Simulation summary

With r²SCAN, we obtain for Sr6V5ReO18 (P4/mmm) (remark: the magnetic order is undecided) a largest atomic magnetic moment of 0.82 μB, a spontaneous magnetization of 0.00 T and an absolute value of the spin polarization at EF of 0.00 %.
With r²SCAN+U, we obtain for La2Np3O8Se (P-3m1) (remark: the magnetic order is undecided) a largest atomic magnetic moment of 2.66 μB, a spontaneous magnetization of 0.47 T and an E(lowest non-FM order) − E(FM) of 0.0 meV per magnetic atom.
Calculations on Ti6O11 (P1) with r²SCAN+U yield a largest atomic magnetic moment of 0.60 μB.
Calculations on Sr4TiTa3O12 (P4/mmm) with r²SCAN yield a largest atomic magnetic moment of 0.50 μB, a spontaneous magnetization of 0.00 T, an absolute value of the spin polarization at EF of 0.00 % and an E(lowest non-FM order) − E(FM) of -20 meV per magnetic atom.
With r²SCAN+U, we obtain for Ra2U2O7 (Fd-3m) a largest atomic magnetic moment of 0.93 μB, a spontaneous magnetization of 0.00 T and an E(lowest non-FM order) − E(FM) of -6 meV per magnetic atom.
With r²SCAN, we obtain for Zr6AsS4 (C2/m) (remark: the magnetic order is undecided) a largest atomic magnetic moment of 0.09 μB, a spontaneous magnetization of 0.04 T, an absolute value of the spin polarization at EF of 32 % and an E(lowest non-FM order) − E(FM) of 2 meV per magnetic atom.
Calculations on Sm7Mn9O28 (Pm) with r²SCAN+U (remark: 4f moments left out) yield a largest atomic magnetic moment of 3.31 μB, a spontaneous magnetization of 0.65 T and an E(lowest non-FM order) − E(FM) of 3 meV per magnetic atom.
Calculations on Na3Ti4O8 (R-3m) with r²SCAN (remark: the magnetic order is undecided) yield a largest atomic magnetic moment of 0.55 μB, a spontaneous magnetization of 0.00 T, an absolute value of the spin polarization at EF of 0.00 % and an E(lowest non-FM order) − E(FM) of -1 meV per magnetic atom.